DFT results

Au5Ga2Pb2 (C2/m)
functional: PET-MAD-S 1.6 (machine-learned potential)
bulk modulus K: 72 GPa